First-principles data

rev-vdW-DF2 run on SiHF₂ surface species on a CoSi₂(111) slab with silicon termination finished: shortest interfacial Si–Co bond, adsorbate Si to surface Co = 2.32 Å, nearest-neighbor distance from adsorbate Si to surface Si = 2.88 Å, r(F–Si) within the adsorbate = 1.62 Å, r(Si–H) within the adsorbate = 1.50 Å